Calculated properties

crystal & space group & system & theory & remark & result \\
\hline
diamond cubic Si & Fd-3m & As on Si's site next to interstitial C, charge +1 & r²SCAN & such values missed their lab check; one k-point can split like atoms by about 0.3 eV; the frozen core may make Si's shifts 10 to 20% too large & initial-state Si 2p binding-energy shift from the perfect crystal (one atom 3.3 Å from the defect's centre) 0.11 eV; initial-state Si 2p binding-energy shift from the perfect crystal (one atom 3.4 Å from the defect's centre) 0.49 eV; initial-state Si 2p binding-energy shift from the perfect crystal (one atom 3.6 Å from the defect's centre) 0.44 eV; initial-state Si 2p binding-energy shift from the perfect crystal (one atom 3.8 Å from the defect's centre, the lower in value of 2 sorts there) 0.17 eV; initial-state Si 2p binding-energy shift from the perfect crystal (one atom 3.8 Å from the defect's centre, the higher in value of 2 sorts there) 0.65 eV; initial-state Si 2p binding-energy shift from the perfect crystal (one atom 3.9 Å from the defect's centre) 0.20 eV \\
α-quartz SiO2 & P3221 & P substitutional on Si paired with the O self-interstitial, defect charge of +1 & r²SCAN & such values missed their lab check; the frozen core may make Si's shifts 10 to 20% too large & initial-state Si 2p binding-energy shift from the perfect crystal (one atom 3.0 Å from the defect's centre) 0.90 eV; initial-state Si 2p binding-energy shift from the perfect crystal (one atom 3.1 Å from the defect's centre) 1.33 eV; initial-state Si 2p binding-energy shift from the perfect crystal (one atom 3.2 Å from the defect's centre) 1.40 eV; initial-state Si 2p binding-energy shift from the perfect crystal (one atom 3.4 Å from the defect's centre) 1.38 eV \\
β-Si3N4 & - & Cd substitutional on Si, defect charge of -2 & r²SCAN & such values missed their lab check; the frozen core may make Si's shifts 10 to 20% too large & initial-state Si 2p binding-energy shift from the perfect crystal (mean over 2 atoms 3.0 Å from the defect's centre, the lower in value of 2 sorts there) -1.48 eV; initial-state Si 2p binding-energy shift from the perfect crystal (one atom 3.0 Å from the defect's centre, the higher in value of 2 sorts there) -1.40 eV; initial-state Si 2p binding-energy shift from the perfect crystal (mean over 2 atoms 3.1 Å from the defect's centre) -1.39 eV; initial-state Si 2p binding-energy shift from the perfect crystal (mean over 3 atoms 3.2 Å from the defect's centre) -1.46 eV \\
hafnon (HfSiO4) & - & Si vacancy, defect charge of -4 & r²SCAN & such values missed their lab check; the frozen core may make Si's shifts 10 to 20% too large & initial-state Si 2p binding-energy shift from the perfect crystal (one atom 0.0 Å from the defect's centre) -0.76 eV \\
4H-SiC & P63mc & interstitial C next to interstitial N, 4H polytype, charge -1, on the C site with 4 Si at 1.89 Å & r²SCAN & such values missed their lab check; the frozen core may make Si's shifts 10 to 20% too large & initial-state Si 2p binding-energy shift from the perfect crystal (one atom 1.3 Å from the defect's centre) -1.30 eV; initial-state Si 2p binding-energy shift from the perfect crystal (one atom 2.3 Å from the defect's centre) -0.78 eV; initial-state Si 2p binding-energy shift from the perfect crystal (one atom 2.5 Å from the defect's centre) -0.80 eV; initial-state Si 2p binding-energy shift from the perfect crystal (one atom 2.8 Å from the defect's centre) -0.63 eV; initial-state Si 2p binding-energy shift from the perfect crystal (one atom 3.0 Å from the defect's centre) -0.67 eV; initial-state Si 2p binding-energy shift from the perfect crystal (one atom 3.1 Å from the defect's centre) -0.04 eV \\
zinc-blende SiGe & F-43m & P on Ge's site next to interstitial F, an ordered alloy, charge 0 & r²SCAN & such values missed their lab check; one k-point can split like atoms by about 0.3 eV; the frozen core may make Si's shifts 10 to 20% too large & initial-state Si 2p binding-energy shift from the perfect crystal (one atom 0.5 Å from the defect's centre) 0.51 eV; initial-state Si 2p binding-energy shift from the perfect crystal (mean over 3 atoms 3.8 Å from the defect's centre) 0.47 eV; initial-state Si 2p binding-energy shift from the perfect crystal (mean over 3 atoms 4.0 Å from the defect's centre) -0.08 eV \\
ZrSiO4 & I41/amd & O vacancy paired with an O vacancy, defect charge of 0 & r²SCAN & such values missed their lab check; the frozen core may make Si's shifts 10 to 20% too large & initial-state Si 2p binding-energy shift from the perfect crystal (one atom 0.9 Å from the defect's centre) -0.76 eV; initial-state Si 2p binding-energy shift from the perfect crystal (mean over 2 atoms 4.7 Å from the defect's centre) 0.12 eV \\
Si2N2O & Cmc21 & O vacancy paired with an O vacancy, defect charge of 0 & r²SCAN & such values missed their lab check; the frozen core may make Si's shifts 10 to 20% too large & initial-state Si 2p binding-energy shift from the perfect crystal (mean over 2 atoms 1.8 Å from the defect's centre) 0.04 eV; initial-state Si 2p binding-energy shift from the perfect crystal (mean over 2 atoms 2.1 Å from the defect's centre) 0.03 eV; initial-state Si 2p binding-energy shift from the perfect crystal (one atom 3.5 Å from the defect's centre) 0.14 eV; initial-state Si 2p binding-energy shift from the perfect crystal (one atom 3.7 Å from the defect's centre) 0.15 eV; initial-state Si 2p binding-energy shift from the perfect crystal (mean over 2 atoms 3.8 Å from the defect's centre) -0.04 eV \\